Computed values

[LDA] Pt2 Si3 Ti3 V1 (P3m1) (remark: doubtful: the average over energy may be far from the value at the Fermi level itself, and can even change the other way): D(E) averaged from about 0.2 eV below to about 0.2 eV above E_F = 0.752 states/eV per atom
[PET-OMat-S (machine-learned potential)] Al2 As1 In3 N4 (Imm2): Hill shear modulus = 49.82 GPa, VRH Young's modulus = 130.4 GPa, Poisson's ratio from the Hill-averaged bulk and shear moduli = 0.309, H_V (empirical estimate) = 7.522 GPa, isotropic aggregate V_P = 5.693 km/s, transverse sound velocity v_t of the polycrystalline aggregate = 2.992 km/s
[vdW-DF3-opt1] Cd1 Co1 Cs1 H6 (P312), at 3 GPa (remark: doubtful): hole conductivity effective mass (directional harmonic mean) = 8.305 mₑ
[SevenNet-l3i5 (machine-learned potential)] Al3 As1 P2 (Immm) (remark: without LO-TO splitting): ω_max(Γ) = 299 cm-1
[PET-OMat-S (machine-learned potential)] C5 Nb4 Ti1 (R-3m) (remark: without LO-TO splitting): ω_max(Γ) = 628 cm-1
[PET-OMat-S (machine-learned potential)] Mo1 O3 Sr1 (Imma), +0.75% uniaxial strain along [001]: cell volume per atom = 13.3 Å³ per atom
[GAM] Br3 K1 Yb1 (Pm-3m): effective mass of electrons = 0.37 mₑ
[LDA] UHg2 (P6/mmm): D(E) averaged from about 0.2 eV below to about 0.2 eV above E_F = 1.771 states/eV per atom, Fermi velocity averaged over the Fermi surface = 1.776 10⁵ m/s, spin polarization ratio near the Fermi energy = 60.60 %, max. atomic spin moment m_s = 2.406 Bohr magnetons
[r2SCAN] Au2 In1 Pd1 (P3m1): D(E) averaged from about 0.2 eV below to about 0.2 eV above E_F = 0.358 states/eV per atom, Fermi velocity averaged over the Fermi surface = 7.665 10⁵ m/s
[r2SCAN] Al2 Fe8 Si1 (C2/m), spins alternating (010) planes: net magnetization = 0.00 μB per atom
[TASK] Bi2 Ge1 Te4 (R-3m), -1% biaxial strain in the (10-10) plane: hole conductivity effective mass (directional harmonic mean) = 0.134 mₑ
[r2SCAN] InS2 (P-3m1): D(E) averaged from about 0.2 eV below to about 0.2 eV above E_F = 0.714 states/eV per atom, Fermi velocity averaged over the Fermi surface = 4.898 10⁵ m/s
[HSE06] Ge1 Ni3 Se4 (Pc): D(E) averaged from about 0.4 eV below to about 0.4 eV above E_F = 0.515 states/eV per atom
[PBEsol] O4 Ti1 V1 (Pmn21): incompressibility = 90 GPa
[HSE06] S4 Sb1 Sr1 (P-1), +1.5% biaxial strain in the (001) plane: calculated band gap = 1.85 eV
[r2SCAN+D3(BJ)] C14H24Pb2 (C2/m) (remark: doubtful): hole conductivity effective mass (directional harmonic mean) = 3.354 mₑ